aniline adsorbed on bare Cu(110), coverage 0.93 per nm², intact
functional: r2SCAN+rVV10
Bader charge on the adsorbate (net, positive for electron loss): -0.05 e
change in surface work function due to the adsorbate: -1.19 eV

SiH3(NMe2) adsorbed on fluorinated MgO(111), with 13.1 bridging F per nm², molecularly adsorbed at 1.09 per nm²
functional: r2SCAN+rVV10
Bader charge on the adsorbate (net, positive for electron loss): 0.03 e
ΔE_vac on adsorption: -0.11 eV

Al(C2H5)3 adsorbed on Al-terminated γ-TiAl(110) precovered with 2.9 CH3CH(CH3)O per nm², 1.37 nm² cell
functional: rev-vdW-DF2
remark: it may split as it lands
Bader charge on the adsorbate (net): -0.34 e
ΔΦ (after minus before adsorption): 0.39 eV
highest unscaled harmonic adsorbate frequency ω_max: 3005 cm-1

Ni(iPr-dad)2 adsorbed on Ni/Si-terminated NiSi(111) precovered with 3.9 Cl per nm², 1.54 nm² cell, iPr-dad: 1,4-diisopropyl-1,4-diazabutadiene
functional: rev-vdW-DF2
remark: includes a transfer of charge that depends on the cell, and is probably overstated; the search may have missed a lower arrangement of the layer
Bader charge on the adsorbate (net): 0.54 e
ΔΦ (after minus before adsorption): -1.70 eV
highest unscaled harmonic adsorbate frequency ω_max: 3100 cm-1

AlCl3 adsorbed on Al/Rh-terminated RhAl(110) precovered with 3.0 PF3 per nm², 1.01 nm² cell
functional: rev-vdW-DF2
Bader charge on the adsorbate (net): -0.07 e
ΔΦ (after minus before adsorption): 0.50 eV
highest unscaled harmonic adsorbate frequency ω_max: 517 cm-1

SiH2(NEt2)2 adsorbed on bare GaN(10-10), coverage 0.55 per nm², intact
functional: r2SCAN+rVV10
remark: partly dissociated, with a bond stretched by over 18%
Bader charge on the adsorbate (net, positive for electron loss): 0.29 e
ΔE_vac on adsorption: -0.72 eV

Mo((CH3)3CN)2Cl2 adsorbed on Mo(110) precovered with 9.1 NH per nm², periodic surface cell of 1.75 square nanometres
functional: rev-vdW-DF2
remark: the layer rearranges into a higher form than its reference, and a lower one may exist; the layer has a lower arrangement that the search missed
Bader charge on the adsorbate (net): -1.64 e
ΔΦ (after minus before adsorption): 0.29 eV
highest unscaled harmonic adsorbate frequency ω_max: 3058 cm-1

cyclo[C(CH2O)CHCHCHCH] surface species on platinum (111)
functional: rev-vdW-DF2
Bader charge on the adsorbate (net): -0.21 e
work-function difference between the surface with and without the adsorbate, one adsorbate per 1.29 nm²: -0.99 eV
highest unscaled harmonic adsorbate frequency ω_max: 3105 cm-1

RhF6 on C2H5-precovered Rh(111) (5.0 C2H5/nm²), periodic surface cell of 1.01 square nanometres
functional: rev-vdW-DF2
Bader charge on the adsorbate (net): -1.76 e
ΔΦ (after minus before adsorption): 1.97 eV
highest unscaled harmonic adsorbate frequency ω_max: 585 cm-1

OH adsorbed on hydroxylated monoclinic ZrO2(-111), with 2.3 terminal OH, 2.3 bridging OH and 2.3 H2O per nm², molecularly adsorbed at 0.75 per nm²
functional: r2SCAN+rVV10
Bader charge on the adsorbate (net, positive for electron loss): -0.67 e
ΔE_vac on adsorption: -0.02 eV
absolute Hirshfeld spin moment of the adsorbate: 0.00 Bohr magnetons

SiH3(NiPr2) adsorbed at the hydroxylated (111) facet of bixbyite-structured In2O3 bearing 3.4 bridging OH groups per nm², molecularly adsorbed at 0.56 per nm²
functional: r2SCAN+rVV10
remark: at best metastable, as a reacted form is lower in r2SCAN+rVV10; a bond of the surface opens
Bader charge on the adsorbate (net, positive for electron loss): 0.20 e
ΔE_vac on adsorption: 0.11 eV

single Cl atom bound to the Si-terminated tetragonal WSi2(112) slab already carrying 9.6 F adatoms per nm², periodic surface cell of 1.24 square nanometres
functional: rev-vdW-DF2
remark: the surface itself rearranges; the layer rearranges into a higher form than its reference, and a lower one may exist; may include a further rebuilding of the surface
Bader charge on the adsorbate (net): -0.64 e
ΔΦ (after minus before adsorption): 0.12 eV
highest unscaled harmonic adsorbate frequency ω_max: 222 cm-1